Calculated properties

HfTa₃V₈ (space group P3m1) | SOGGA | DOS within ~0.4 eV of EF 1.231 states/eV per atom
La₃PdSn₃Ge₂ (space group P31m) | PBEsol | DOS within ~0.4 eV of EF 0.610 states/eV per atom
Ru₅Rh₃Pt₂ (space group P3m1) | PBEsol | DOS within ~0.4 eV of EF 1.151 states/eV per atom | Hill shear modulus 130.2 GPa | VRH Young's modulus 343.1 GPa | stiffness matrix element C11 538.8 GPa | stiffness matrix element C12 203.3 GPa | stiffness matrix element C13 200.7 GPa
MgLaIr2Ge2 (space group P-3m1), Ca substituting for La, 1 in 6 | HSE06 | DOS within ~0.4 eV of EF 0.365 states/eV per atom
SrZn2Al6 (space group P4/mmm) | v2-sregTM (remark: doubtful) | DOS within ~0.4 eV of EF 0.410 states/eV per atom
Hf₃S₅Te (space group P3m1) | rev-vdW-DF2 (remark: doubtful) | DOS within ~0.4 eV of EF 0.184 states/eV per atom
AgMnTiS₄ (space group Imma) | PBEsol | DOS within ~0.4 eV of EF 0.498 states/eV per atom | largest local spin magnetic moment μ_spin 3.012 μ_B
ZrTi5NbN7 (space group Cm), P substituting for N (site 1 of 7), 1 in 21 | r²SCAN | DOS within ~0.4 eV of EF 0.422 states/eV per atom
TiSi (titanium monosilicide) (space group Cmmm), neutral titanium-site vacancy (V(Ti)), 32-atom host supercell | BEEF-vdW | DOS within ~0.4 eV of EF 0.653 states/eV per atom
TiZrCN (space group P4mm), hydrogen atom occupying a carbon lattice site (H(C)) (next to 5 Ti and 1 Zr), sublattice concentration 1/8 | WC | DOS within ~0.4 eV of EF 0.334 states/eV per atom
Sr₂Zn₃Ga₅ (space group P4̄m2), neutral zinc-site vacancy (V(Zn)) (5-fold site), 30-atom host supercell | LDA | DOS within ~0.4 eV of EF 0.374 states/eV per atom
V₃Mo₈ (space group C2/m), niobium atom occupying a vanadium lattice site (Nb(V)) (site 2 of 2), sublattice concentration 1/9 | LDA | DOS within ~0.4 eV of EF 0.584 states/eV per atom